Task: estimate the DFT (r2SCAN) result for LaIr2Si (I41/amd) (remark: metallic, and in good metals electrons carry most of the heat).
Answer: K/G 2.45, speed of sound (longitudinal) 4.67 km s⁻¹, vt 2.40 km s⁻¹, Debye-averaged speed of sound 2.69 km s⁻¹, T_Debye 300 K and minimal lattice thermal conductivity (k_min) 0.74 W m-1 K-1

Task: estimate the DFT (r2SCAN) result for Ti5Pt2C3 (R-3m).
Answer: reflectance at 450 nm 46 %, reflectance at 550 nm 49 %, reflectance at 633 nm 52 % and reflectance at 650 nm 52 %

Task: estimate the DFT (r2SCAN) result for RhCu (Pmmn).
Answer: distance between the nearest rhodium and copper atoms 2.60 Å

Q: What does r2SCAN+rVV10 give for SrIn3Bi2 (C2/m)?
A: The Bader volume averaged over Sr sites is 21.3 Å³, the Bader volume averaged over In sites is 29.0 Å³ and the Bader volume averaged over Bi sites is 40.7 Å³.

Task: estimate the hybrid DFT (HSE06) result for Cs2CaCdP2 (P-4m2).
Answer: theoretical minimum direct band gap 1.86 eV and theoretical band gap with SOC 1.74 eV

Task: estimate the r2SCAN+rVV10 result for K2Ti2Se5 (C2/c).
Answer: density-of-states mass of conduction electrons 1.9 m_e, conduction band effective density of states Nc at 300 K 6.3e+19 cm^-3, energy separation to the next conduction band 0.03 eV, mh 2.0 m_e, DOS effective mass m*_DOS (holes) 3.1 m_e and effective density of states in the valence band at 300 K 1.4e+20 cm^-3

Q: What does DFT (r2SCAN) give for Ba2Pt3CuGa4 (P-4m2)?
A: The Im ε_inter at ħω = 3 eV is 8.0 and the Im ε_inter at ħω = 5 eV is 6.5.

Q: What does r2SCAN+rVV10 give for Sr2AgSi (R3m)?
A: The Im ε_inter at ħω = 3 eV is 4.7 and the Im ε_inter at ħω = 5 eV is 3.8.